With r²SCAN-L, we obtain for Cu2GeTe3 [Imm2] (-2.25% uniaxial strain along [001], other dimensions held) a DOS within ~0.2 eV of E$_F$ of 0.167 states/eV per atom.
Calculations on TiP [Fm-3m] with HISS yield a DOS within ~0.2 eV of E$_F$ of 0.474 states/eV per atom and an avg. Fermi velocity v$_F$ of 7.206 10⁵ m/s.
Calculations on WPd4 [I4/m] with TASK yield a DOS within ~0.2 eV of E$_F$ of 0.650 states/eV per atom.
Calculations on YZrF$_6$ [Fm$\bar{3}$m] (+0.5% uniaxial strain along [110]) with r2SCAN yield a DOS within ~0.2 eV of E$_F$ of 0.984 states/eV per atom, an E$_{strained}$ − E$_{unstrained}$ of -0.021 meV/atom and a longitudinal stress in uniaxial tension (+) or compression (−) of -0.048 GPa.
With PBEsol, we obtain for Mn$_2$Al$_2$Ge [P$\bar{3}$m1] a DOS within ~0.2 eV of E$_F$ of 0.625 states/eV per atom, a spin polarisation near the Fermi level of 18.99 %, a G$_{VRH}$ of 66.13 GPa, a Hill-averaged Young's modulus of 169.3 GPa, an elastic modulus C$_{11}$ of 230.8 GPa and an elastic modulus C$_{12}$ of 133.2 GPa.
Calculations on NbTiSb [P4/nmm] with r2SCAN yield a DOS within ~0.2 eV of E$_F$ of 0.729 states/eV per atom, an orientationally averaged unscreened plasma frequency of 3.991 eV, a ħω_p,ab of 4.583 eV, a Drude plasma frequency for light polarized along c of 2.405 eV, a (ρλ)_avg over directions of 12.95 10⁻¹⁶ Ω m² and a ρ$_{0λ}$ within the basal plane of 9.854 10⁻¹⁶ Ω m².
Calculations on NbZnPt$_2$ [P4/mmm] with r²SCAN+SOC yield a DOS within ~0.2 eV of E$_F$ of 0.687 states/eV per atom.
Calculations on LaPd$_3$Au$_2$ [P6/mmm] (on the lattice of SrPd3Au2) with SCAN yield a DOS within ~0.2 eV of E$_F$ of 0.377 states/eV per atom.